First-principles data

Formula & Case & Functional & Remark & IR band intensity per simulation cell (electric field along the surface normal) [km/mol] \\
\hline
(101)-oriented alpha-cristobalite SiO2 with 4.9 Q3 Si-OH surface sites per nm² & band of the umbrella of CH3 bonded to N (4 modes per cell) at the reacting site after the step O-SiMe3* + SiH(NMe2)3 → O-SiH(NMe2)2* + SiMe3(NMe2) (earlier: SiMe3(NMe2) binds at O-H and loses NMe2 as HNMe2), simulation cell of 1.6 nm² & PBEsol & not checked against measurements; the product may have lower forms & 1.4 \\